DFT results

When a free-standing (110) film of 5 cation layers cut from polar orthorhombic (Pmn21) HfO2 (indexed on a 3.4 × 5.1 × 3.8 Å cell, with 1 HF taken up on each face per 47 Å² cell) is calculated with r2SCAN+rVV10 (remark: not checked against measurements), the ⟨dM–O⟩ for surface μ_4-O is 2.19 Å, the average Bader charge of 4-fold coordinated surface O is -1.35 e, the mean d(M–OH) for surface OH bonded to 2 cations is 2.18 Å and the mean QTAIM charge of surface OH with 2 nearest-neighbour cations is -0.67 e.
We ran r2SCAN+rVV10 on a free-standing (010) slab of polar orthorhombic (Pca21) Hf0.5Zr0.5O2 with 8 cation layers (polar axis along c, alternating Hf and Zr planes, 2 H2O adsorbed per 27 Å² surface cell on each side) (remark: not checked against measurements) and found that its ⟨dM–O⟩ for surface μ_4-O is 2.17 Å, its average Bader charge of 4-fold coordinated surface O is -1.34 e, its average M–OH bond length for surface OH coordinated to 1 cation is 2.01 Å, its average Bader charge per surface OH with 1 cation neighbor is -0.66 e, its mean d(M–OH) for surface OH bonded to 2 cations is 2.16 Å and its mean QTAIM charge of surface OH with 2 nearest-neighbour cations is -0.68 e.